rMS-RPBEl run on ScInO3 (R3), neutral In vacancy (site 2 of 2), 40-atom cell, from the pure elements (remark: doubtful: it includes the strain energy of another functional's geometry) finished: formation enthalpy = 6.7 eV
HSE06 hybrid DFT run on Rb2MgCl2I2 (I4/mmm), (100) surface, 5.1 Å film finished: calculated smallest valence-to-conduction band gap at the same k-point = 4.581 eV